Computed values

Q: What does r2SCAN+rVV10 give for the etch step (*O)3Si(CH3) + HCl(g) → (*O)2SiCl(CH3) + *OH (HCl breaking the Si-O back bond) on amorphous SiO2 with 4.1 Si-CH3 per nm² (at the Si that starts bonded to O at 1.62, O at 1.64, O at 1.67 and C at 1.85 Å, whose 1.62 Å bond breaks, 1.45 nm² cell) (remark: one patch of a glass that a learned potential made; one site of one small amorphous model; the saddle covers only part of the step)?
A: The zero-point vibrational energy (ZPVE) correction to the barrier height from the adsorbed state is 0.06 eV and the zero-point energy difference, transition state minus isolated reactants is 0.11 eV.

Task: estimate the r2SCAN+rVV10 result for the reaction BH3(g) → BH2* + H* (dissociative adsorption) at two bonded surface atoms (bare Si and bare Si) on Si(110) surface with its remaining dangling bonds terminated by H (1.25 nm² surface cell) (remark: the saddle covers only a later part of the step).
Answer: zero point energy correction to the activation barrier from the path's start -0.04 eV and zero-point vibrational contribution to the energy of the activated complex, relative to the separated reactants 0.07 eV